Computed values

## the reaction SiCl2CH3* → SiClCH3* + Cl* on Si-terminated TaSi2(10-12)
RPBE//rev-vdW-DF2 results
remark: not checked against measurements
ΔEr (each adsorbed species calculated separately): -0.24 eV

## vacuum-separated HfO2 (100) slab containing 6 cation planes and constructed from the antipolar orthorhombic structure (space group Pbca), indices for (a, b, c) = (10.0, 5.2, 5.0) Å, 4 H2O(ads) per 26 Å² on each side
r²SCAN on r²SCAN+rVV10 geometries results
remark: not checked against measurements
energy with respect to the bulk monoclinic (P21/c) phase and isolated H2O at 0 K: -203.4 meV per cation
E(parent bulk) − E(monoclinic P21/c bulk): 44.1 meV per cation

## beta-gallium sesquioxide, H_i–Vac_O center, O site with Ga coordination number 3 and average bond distance 1.91 Å, supercell moment 1 μB for charge +2, 0 μB for charge +1, metastable atomic arrangement for charge +2
DD-r²SCAN results
remark: one charge is never the lowest (negative U); the pair isn't bound at some charges; the host also self-traps holes; from an extrapolated curve; such barriers missed their lab check, and real ones can be far lower
classical hole capture barrier at charge +1 from the configuration coordinate diagram: 0.06 eV
Marcus activation energy for hole capture by the defect in charge state +1: 0.08 eV

## non-crystalline Si3N4 with 4.3 surface NH2 and 4.3 surface NH per square nanometer, Mo(CO)6 adsorbed on a full inhibitor layer of 1,2,4-triazole (bound by triazole + NH2* → C2H2N3* + NH3; 3.4 per nm²), surface cell area 1.16 nm²
transition-state theory on HSE06-D3(BJ)//r²SCAN+rVV10 results
remark: not checked against measurements; one patch of a glass that a learned potential made; the slab has a lower form; with estimated vibrations
Arrhenius parameter Ea of molecular desorption at 250 °C: 0.57 eV
decadic logarithm of the molecular desorption rate constant in s⁻¹ at 150 °C: 9.6
decadic logarithm of the molecular desorption rate constant in s⁻¹ at 250 °C: 11.0
decadic logarithm of the molecular desorption rate constant in s⁻¹ at 350 °C: 11.8

## monoclinic GaAl7N8 (Cm), As_N, ordered alloy, 2a site coordinated by 3 Al and 1 Ga at an average distance of 1.91 Å
DD-RSH-CAM results
remark: a further charge may be stable
most positive stable charge: 6 e
lower limit of the stable charge states: 0.00 e

## formation of AlBr3⁺, AlBr3 and 2 outgoing electrons by electron impact on gas-phase [AlBr3]2
CCSD(T)//ωB97X-D3(BJ) results
remark: not checked against measurements
0 K thermochemical threshold energy: 11.72 eV

## one adsorbed Ti atom on the bare (100) surface of TiC
RPBE results
remark: the same calculation in r2SCAN+rVV10 missed its lab check on barriers
minimum activation energy for surface diffusion by hopping: 0.481 eV

## h-boron nitride (P6_3/mmc), H_i–Vac_N center, at the measured lattice, charge +1, spin 1/2, about Cs symmetry, nucleus: B with 3 N at 1.43 to 1.47 Å, 2.43 Å from the atom with the most spin, mean of 2 alike
HSE06 results
remark: this charge is never the stable one; in a test radical the isotropic part was over 25% off the all-electron value
smallest-magnitude ¹¹B A-tensor principal component: 10.3 MHz
principal ¹¹B hyperfine coupling constant with the second-largest absolute value: 10.5 MHz
¹¹B principal hyperfine component Azz (largest in magnitude): 15.1 MHz
core spin-polarisation contribution to the ¹¹B Fermi contact term: -1.08 MHz

## otherwise H-covered Si(001)-2×1 under +1.5% in-plane strain, reaction Cl* + H* → HCl(g) (recombinative desorption) at neighbouring atoms of two dimers in one row (Si-Cl and Si-H), 2.44 nm² supercell
transition-state theory on r²SCAN+rVV10 results
remark: this method missed its lab check on barriers; a lower path may exist; the products lie above the transition state
decadic logarithm of the kinetic constant for passing over the barrier, k in s⁻¹, at 400 °C: -8.0
decadic logarithm of the kinetic constant for passing over the barrier, k in s⁻¹, at 600 °C: -3.0
decadic logarithm of the kinetic constant for passing over the barrier, k in s⁻¹, at 800 °C: 0.2
decadic logarithm of the kinetic constant for passing over the barrier, k in s⁻¹, at 1000 °C: 2.4

## gas-phase ligand exchange between BBr3 and AlCl3 to form BBr2Cl and AlBrCl2
transition-state theory with Eckart tunneling on PW6B95-D3(BJ)//ωB97X-D3(BJ) results
remark: not checked against measurements; overstated, as the saddle lies below the reactants
log10 rate constant (cm3 molecule-1 s-1, 100 °C, high-P limit): -11.3
log10 rate constant (cm3 molecule-1 s-1, 200 °C, high-P limit): -12.0
log10 rate constant (cm3 molecule-1 s-1, 300 °C, high-P limit): -12.5
log10 rate constant (cm3 molecule-1 s-1, 400 °C, high-P limit): -12.8

## a-SiO2 terminated by OH at an areal density of 4.1 nm⁻², gain peak (mostly the wag of CH2 bonded to C and Si) in the infrared difference spectrum (after less before, reacting groups only, field normal to the surface, 20 cm-1 line width) of the step O-H* + Si(nPr)Cl3 → O-Si(nPr)Cl2* + HCl, 1.5 nm² surface cell
r²SCAN+rVV10 results
remark: not checked against measurements; one small patch, and a learned potential made the glass; the product may have lower forms
IR intensity gained per cell (single-line equivalent at equal height): 12 km/mol

## gaseous PdF2, name: palladium difluoride
binary-encounter-Bethe (BEB) theory on Hartree-Fock orbitals with an ωB97M-V threshold results
remark: not checked against measurements; Hartree-Fock's electronic state may differ from DFT's; a ground state's spin is unsure
σ_ion (total, electron impact, 12 eV): 0.00342 Å²
σ_ion (total, electron impact, 15 eV): 0.0939 Å²
σ_ion (total, electron impact, 20 eV): 0.942 Å²
σ_ion (total, electron impact, 30 eV): 2.86 Å²
σ_ion (total, electron impact, 50 eV): 4.86 Å²
σ_ion (total, electron impact, 70 eV): 5.69 Å²

## unsupported single-layer h-BN containing one N monovacancy (V_N) with a single P atom on it, transition state for passage through the defect, whose two faces differ after relaxation, one taken as the upper
r²SCAN+rVV10 results
highest harmonic vibrational frequency of the guest (sheet fixed): 708 cm^-1
2nd highest harmonic normal-mode frequency of the guest with all host atoms fixed: 707 cm^-1
harmonic wavenumber of the guest with the sheet held still (3rd highest mode, negative if imaginary): -163 cm-1

## first transition state in the aqueous cleavage of the Si-C bond of Si(CH3)2(OH)-CH3 (a cluster model of a low-k organosilicate) by acid hydrolysis with H3O⁺, 3 further explicit waters, etchant at 1 mol/L, dissociative path; at this point: Si-C breaks and 2 H transfers
ωB97M-V/SMD//B3LYP-D4 results
Wiberg bond order between the central Si and the leaving C: 0.48
IAO partial charge of the central Si: 1.65 e
leaving-carbon IAO charge: -0.89 e

## first transition state in the aqueous cleavage of the Si-N bond of Si(OSiH3)3-NHSiH3 (a cluster model of silicon oxynitride) by HF, 3 further explicit waters, etchant at 1 mol/L, associative path; at this point: Si-F forms and H transfer
B3LYP-D4/C-PCM results
interatomic distance r(Si-N) for the bond to the departing group: 1.725 Å
magnitude of the unstable-mode frequency: 168 cm^-1
interatomic distance r(Si-F) for the developing bond: 2.148 Å
forming bond–leaving group bond angle: 82 degrees

## polar o-phase Hf0.5Zr0.5O2 (Pca2_1) doped with Ca on 3.12% of cation sites, with 1.56% of the O sites vacant for charge compensation and a further 1.56% vacant uncompensated, stress-free, Zr16Hf15CaO62 SQS supercell, one configuration
r²SCAN+rVV10 results
ECN(Ca): 6.1
mean bond length at Ca sites: 2.305 Å
ECN(Hf): 6.7
mean bond length at Hf sites: 2.127 Å
ECN(Zr): 6.4
mean bond length at Zr sites: 2.143 Å

## Si–O bond scission in Si(OH)3-OSiH3, a molecular model of SiO2, via acidic hydrolysis with H3O⁺ in water, 3 additional explicit water molecules, 1 M etchant, associative pathway, not the lowest path found
LC-ωPBE-D3(BJ)/SMD//B3LYP-D4 results
remark: this method missed its lab check; probably too high, as the hydronium must stay beside the bond
Gibbs free energy barrier at 25 °C (largest rise from the reactants or any preceding minimum): 92.3 kJ/mol

## cubic Mo3Si (trimolybdenum silicide) (Pm-3n), Si_i
r2SCAN results
remark: a host atom left its site as it relaxed
defect relaxation volume (216-site supercell): 21.5 Å3
distance from the point-defect atom to the closest molybdenum atom: 2.29 Å
net atomic charge of the Si defect atom from Bader analysis: -0.34 e

## gaseous SnH2(NH3), name: amminedihydridotin
ωB97M-V without VV10//ωB97X-D3(BJ) results
dipole moment: 4.57 D

## hexagonal TaN (tantalum(III) nitride) (P-62m), Cl_i diffusion, at rest Cl takes a site of N and pushes that atom out, in the slowest direction, nearly isotropic
r²SCAN + harmonic transition-state theory results
remark: not checked against measurements; the small cell strains the interstitial, raising its energy; the small cell strains the saddle, raising its energy; one saddle of the network is mostly a move of host atoms, with an assumed prefactor; a lower path may have been missed; most of the impurity would be trapped at vacancies, so a measured diffusivity would be lower
common logarithm of the diffusion constant in m² s⁻¹ at 100 °C: -63.1
common logarithm of the diffusion constant in m² s⁻¹ at 400 °C: -37.7
common logarithm of the diffusion constant in m² s⁻¹ at 800 °C: -26.0
diffusion Ea (local Arrhenius slope, 400 °C): 4.20 eV
log₁₀ of the diffusivity prefactor in m²/s at 400 °C: -6.2

## single Ta atom on suspended single-layer 1T-PtSe2 with one V_Se in the top face
r²SCAN+rVV10 results
remark: this method missed its lab check; a lower state that displaces an atom of the sheet isn't counted; a site away from the opening is lower
adsorption energy at the most stable site, relative to the isolated atom (positive = bound): 7.87 eV
adsorption energy at the most stable site relative to bulk Ta, negative if more stable than the bulk: 0.43 eV

## adsorbed W(CH3C(CH2)(CH3)N) on W(110)
optB88-vdW//rev-vdW-DF2 results
remark: the same calculation in rev-vdW-DF2 missed its lab check
formation energy referenced to solid W and gas-phase CH4, NH3 and H2: 2.43 eV

## 4H-SiC (P63mc), Cl on C's site next to a vacancy of Si, 4H polytype, charge +2, spin 3/2, on the hexagonal site of Si and the quasi-cubic site of C, about Cs symmetry, nucleus: Si with 4 C at 1.85 to 1.90 Å, 1.85 Å from the atom with the most spin, mean of 2 alike
PBEsol on HSE06 geometries results
remark: a state with opposed spins is lower; the ground state is unsure
Voronoi spin population of the atom: 0.015 electrons

## amorphous InGaZnO4, In atom (bonded to 5 O; to 6 O without the defect; 2.32 Å from the defect) at an O vacancy (charge +2; the missing O was bonded to 2 In and 2 Ga; nearest metals Ga at 2.2 Å, In at 2.3 Å, Ga at 2.3 Å, In at 2.7 Å and Zn at 3.0 Å)
LAK on r²SCAN geometries results
remark: such values missed their lab check, which had only other elements; a learned potential made the glass; includes a lasting rearrangement of the glass
¹¹⁵In quadrupole coupling C_Q (eQV_zz/h): -405 MHz

## gas-phase protolysis RuCp2 + HI → RuCpI + CpH
r²SCAN-D4//ωB97X-D3(BJ) results
remark: the same calculation in ωB97M-V missed its lab check on transition metals' reaction enthalpies
ΔHr(T = 298 K): 167.0 kJ/mol

## interstitial H in a heterostructure of amorphous HfO2 between TiN(001) electrodes carrying 5.2 extra O per square nanometre, 3.2 Å deep in the electrode from interface 1, areal density 8.6×10¹³ cm⁻²
LAK results
remark: one site in one model; only its sign was checked against measurements
ΔΦe, positive for increasing effective work function: 0.00 eV

## wurtzite ZnO with Li on 4.17% of the cation sites and Y on 4.17% of the cation sites, stress-free, one quasi-random Zn44Li2Y2O48 cell, single domain
r2SCAN results
remark: not checked against measurements
elastic constant C11: 194 GPa
elastic constant C12: 119 GPa
elastic constant C13: 107 GPa
elastic constant C33: 187 GPa
elastic constant C44: 37 GPa

## rutile tin(IV) oxide (P4_2/mnm), N_O, charge +2, spin 1/2, about C1 symmetry, nucleus: Sn with 6 O at 1.99 to 2.29 Å, 3.3 Å from the atom with the most spin
DD-PBE0 on HSE06 geometries results
remark: this charge is never the stable one
Voronoi spin population of the atom: 0.007 electrons

## gas-phase reaction WCl5 + Si(OCH3)(OSiH3)3 → W(CH3O)Cl4 + SiCl(OSiH3)3, second reactant: a molecular model of a methoxy group; surface modeled: silica
PBE0-D3(BJ)//ωB97X-D3(BJ) results
remark: not checked against measurements; strong spin-orbit coupling is left out
ΔHr(T = 298 K): -25.3 kJ/mol

## a free-standing (112) film of 8 cation layers cut from tetragonal (P42/nmc) Hf0.5Zr0.5O2, indexed on a 3.6 × 3.6 × 5.2 Å cell, Hf and Zr in alternate planes, with 1 HF taken up on each face per 37 Å² cell
LDA on r²SCAN+rVV10 geometries results
remark: not checked against measurements; it may have no barrier to the lower form; rough, as the bare film leaves this phase; only metastable
energy of adsorption on the initially bare film, per HF (negative when energetically favoured): -2.447 eV

## BaCuBi (P63/mmc), r2SCAN structure
LAK + Boltzmann transport with a constant mean free path results
remark: the same calculation in r2SCAN missed its lab check; without dispersion, so weakly bound layers or chains may lie too far apart; its Fermi surface is small, so slight doping could change this greatly; it has a gap, or nearly one, in some functional, so may be no metal; so anisotropic that a polycrystal's value can lie far from the mean
Hall carrier concentration nH at 295 K (from the magnitude of the mean RH): 0.00802 ×10²² cm⁻³
Hall mobility at 295 K divided by the mean free path in nm: 5.95 cm² V⁻¹ s⁻¹

## gas-phase ion-pair formation e⁻ + SnCl3(NEtMe) → SnCl2(NEtMe)⁺ + Cl⁻ + e⁻
ωB97M-V//ωB97X-D3(BJ) results
remark: not checked against measurements
0 K thermochemical threshold energy: 7.63 eV